Computed values

Formula & Space group & Case & Theory & Result \\
\hline
VRu2Zn & Fm-3m, cubic & at 10 GPa & PET-MAD-S 1.6 (machine-learned potential) & lowest optical phonon at the zone centre (negative if imaginary) 202.5 cm⁻¹ \\
HgZnC4N4S4 & I-4 & - & GGA-PBEsol & lowest optical phonon at the zone centre (negative if imaginary) 31.79 cm⁻¹; mean electronic relative permittivity 3.442; long-wavelength refractive index (mean over directions) 1.855; birefringence (extraordinary less ordinary index) -0.163 \\
Ag2MgGeSe2Te2 & C2, monoclinic & - & SevenNet-0 (machine-learned potential) & lowest optical phonon at the zone centre (negative if imaginary) 25.78 cm⁻¹ \\
RbCo2P2 & I4/mmm, tetragonal & on the lattice of CsCo2P2 & GGA-PBEsol & lowest optical phonon at the zone centre (negative if imaginary) 71.86 cm⁻¹ \\